First-principles data

Sr4Al6CrO16 (space group I-4m2) | r²SCAN shifted to the HSE06 gap | refractive index in the long-wavelength limit 1.65 | high-frequency dielectric constant ε∞ 2.72 | index of refraction at 589 nm 1.68 | optical anisotropy Δn in the long-wavelength limit 0.003 | birefringence value (Δn) at λ = 589 nm 0.003 | V-number 33
Sr4SnSe5 (space group I4) | r²SCAN+rVV10 shifted to the HSE06 gap | refractive index in the long-wavelength limit 2.49 | high-frequency dielectric constant ε∞ 6.18 | index of refraction at 589 nm 2.79 | optical anisotropy Δn in the long-wavelength limit 0.107 | birefringence value (Δn) at λ = 589 nm 0.421 | direct absorption onset at α = 1 μm⁻¹ 2.53 eV
K2HfSe3 (space group Cmcm) | r²SCAN+rVV10 shifted to the HSE06 gap | refractive index in the long-wavelength limit 2.21 | high-frequency dielectric constant ε∞ 4.88 | index of refraction at 589 nm 2.46 | optical anisotropy Δn in the long-wavelength limit 0.208 | birefringence value (Δn) at λ = 589 nm 0.540 | direct absorption onset at α = 1 μm⁻¹ 2.25 eV
RbTlS3 (space group P2_1) | r²SCAN+rVV10 shifted to the HSE06 gap | refractive index in the long-wavelength limit 2.35 | high-frequency dielectric constant ε∞ 5.52 | index of refraction at 589 nm 2.85 | optical anisotropy Δn in the long-wavelength limit 0.269 | birefringence value (Δn) at λ = 589 nm 0.523 | direct absorption onset at α = 1 μm⁻¹ 1.94 eV
In2AsP (space group P-4m2) | r²SCAN+rVV10 shifted to the HSE06 gap | refractive index in the long-wavelength limit 3.21 | high-frequency dielectric constant ε∞ 10.3 | index of refraction at 589 nm 3.60 | optical anisotropy Δn in the long-wavelength limit 0.003 | birefringence value (Δn) at λ = 589 nm 0.012 | direct absorption onset at α = 1 μm⁻¹ 0.95 eV
RbSrCl3 (space group Pnma) | r²SCAN+rVV10 shifted to the HSE06 gap | refractive index in the long-wavelength limit 1.60 | high-frequency dielectric constant ε∞ 2.56 | index of refraction at 589 nm 1.62 | optical anisotropy Δn in the long-wavelength limit 0.003 | birefringence value (Δn) at λ = 589 nm 0.003 | V-number 49
Li4AlNbO6 (space group C2) | r²SCAN shifted to the HSE06 gap | refractive index in the long-wavelength limit 1.91 | high-frequency dielectric constant ε∞ 3.65 | index of refraction at 589 nm 1.95 | optical anisotropy Δn in the long-wavelength limit 0.077 | birefringence value (Δn) at λ = 589 nm 0.083 | V-number 36
Ca2PbGeCl8 (space group P2/m) | r²SCAN+rVV10 shifted to the HSE06 gap | refractive index in the long-wavelength limit 1.90 | high-frequency dielectric constant ε∞ 3.63 | index of refraction at 589 nm 1.96 | optical anisotropy Δn in the long-wavelength limit 0.047 | birefringence value (Δn) at λ = 589 nm 0.050 | V-number 23
BiCd2InO6 (space group R3) | r²SCAN shifted to the HSE06 gap | refractive index in the long-wavelength limit 2.20 | high-frequency dielectric constant ε∞ 4.82 | index of refraction at 589 nm 2.41 | optical anisotropy Δn in the long-wavelength limit 0.048 | birefringence value (Δn) at λ = 589 nm 0.005 | direct absorption onset at α = 1 μm⁻¹ 2.20 eV
Mg2BN2Br (space group C2/c) | r²SCAN shifted to the HSE06 gap | refractive index in the long-wavelength limit 1.86 | high-frequency dielectric constant ε∞ 3.48 | index of refraction at 589 nm 1.90 | optical anisotropy Δn in the long-wavelength limit 0.213 | birefringence value (Δn) at λ = 589 nm 0.227 | V-number 36
MgCrPuO6 (space group P21/c) | r²SCAN shifted to the HSE06 gap | refractive index in the long-wavelength limit 2.33 | high-frequency dielectric constant ε∞ 5.43 | index of refraction at 589 nm 2.52 | optical anisotropy Δn in the long-wavelength limit 0.342 | birefringence value (Δn) at λ = 589 nm 0.381 | direct absorption onset at α = 1 μm⁻¹ 2.53 eV
CaSnIrO6 (space group P-31c) | r²SCAN shifted to the HSE06 gap | refractive index in the long-wavelength limit 2.44 | high-frequency dielectric constant ε∞ 5.97 | index of refraction at 589 nm 3.24 | optical anisotropy Δn in the long-wavelength limit 0.337 | birefringence value (Δn) at λ = 589 nm 1.013 | direct absorption onset at α = 1 μm⁻¹ 1.95 eV
Cs4U(SCN)8 (space group P4/n) | r²SCAN+rVV10 shifted to the HSE06 gap | refractive index in the long-wavelength limit 1.75 | high-frequency dielectric constant ε∞ 3.08 | index of refraction at 589 nm 1.80 | optical anisotropy Δn in the long-wavelength limit 0.029 | birefringence value (Δn) at λ = 589 nm 0.031 | V-number 20
C16H12O5 (space group P-1) | r²SCAN+rVV10 shifted to the HSE06 gap | refractive index in the long-wavelength limit 1.95 | high-frequency dielectric constant ε∞ 3.80 | index of refraction at 589 nm 2.11 | optical anisotropy Δn in the long-wavelength limit 0.612 | birefringence value (Δn) at λ = 589 nm 0.826 | direct absorption onset at α = 1 μm⁻¹ 2.66 eV
Tl2ZrI4Br2 (space group C2/m) | r²SCAN+rVV10 shifted to the HSE06 gap | refractive index in the long-wavelength limit 2.34 | high-frequency dielectric constant ε∞ 5.47 | index of refraction at 589 nm 2.54 | optical anisotropy Δn in the long-wavelength limit 0.093 | birefringence value (Δn) at λ = 589 nm 0.149 | direct absorption onset at α = 1 μm⁻¹ 2.80 eV
A-site-ordered perovskite LaCu3Fe4O12 | r²SCAN+U shifted to the HSE06 gap | refractive index in the long-wavelength limit 2.76 | high-frequency dielectric constant ε∞ 7.63 | index of refraction at 589 nm 3.63 | direct absorption onset at α = 1 μm⁻¹ 2.14 eV | calculated onset energy in excess of the band gap Eg 0.01 eV | direct absorption onset at α = 10 μm⁻¹ 2.28 eV
Y6CrGe2S14 (space group P1) | r²SCAN shifted to the HSE06 gap | refractive index in the long-wavelength limit 2.53 | high-frequency dielectric constant ε∞ 6.40 | index of refraction at 589 nm 2.74 | optical anisotropy Δn in the long-wavelength limit 0.051 | birefringence value (Δn) at λ = 589 nm 0.163 | direct absorption onset at α = 1 μm⁻¹ 1.82 eV
BaMg2As2 (space group Fddd) | r²SCAN+rVV10 shifted to the HSE06 gap | refractive index in the long-wavelength limit 2.83 | high-frequency dielectric constant ε∞ 8.04 | index of refraction at 589 nm 3.35 | optical anisotropy Δn in the long-wavelength limit 0.150 | birefringence value (Δn) at λ = 589 nm 0.362 | direct absorption onset at α = 1 μm⁻¹ 1.67 eV
La2(C3H2O6)3·6H2O (space group R32) | r²SCAN+rVV10 shifted to the HSE06 gap | refractive index in the long-wavelength limit 1.54 | high-frequency dielectric constant ε∞ 2.38 | index of refraction at 589 nm 1.56 | optical anisotropy Δn in the long-wavelength limit 0.035 | birefringence value (Δn) at λ = 589 nm 0.036 | V-number 58
BaCaCrF7 (space group P2_1/c) | r²SCAN+U shifted to the HSE06 gap | refractive index in the long-wavelength limit 1.52 | high-frequency dielectric constant ε∞ 2.32 | index of refraction at 589 nm 1.53 | optical anisotropy Δn in the long-wavelength limit 0.020 | birefringence value (Δn) at λ = 589 nm 0.021 | V-number 83
KTeOF3 (space group P2_1) | r²SCAN shifted to the HSE06 gap | refractive index in the long-wavelength limit 1.56 | high-frequency dielectric constant ε∞ 2.42 | index of refraction at 589 nm 1.58 | optical anisotropy Δn in the long-wavelength limit 0.060 | birefringence value (Δn) at λ = 589 nm 0.065 | V-number 41
Rb2SiTeSeS (space group C2/m) | r²SCAN+rVV10 shifted to the HSE06 gap | refractive index in the long-wavelength limit 2.01 | high-frequency dielectric constant ε∞ 4.04 | index of refraction at 589 nm 2.10 | optical anisotropy Δn in the long-wavelength limit 0.201 | birefringence value (Δn) at λ = 589 nm 0.256 | V-number 16
Rb2LaDyS4 (space group P2/m) | r²SCAN+rVV10 shifted to the HSE06 gap | refractive index in the long-wavelength limit 2.14 | high-frequency dielectric constant ε∞ 4.58 | index of refraction at 589 nm 2.24 | optical anisotropy Δn in the long-wavelength limit 0.099 | birefringence value (Δn) at λ = 589 nm 0.125 | V-number 15
Ta3TeI3Br4 (space group P3m1) | r²SCAN+rVV10 shifted to the HSE06 gap | refractive index in the long-wavelength limit 2.73 | high-frequency dielectric constant ε∞ 7.44 | index of refraction at 589 nm 2.89 | optical anisotropy Δn in the long-wavelength limit 0.332 | birefringence value (Δn) at λ = 589 nm 0.233 | direct absorption onset at α = 1 μm⁻¹ 1.44 eV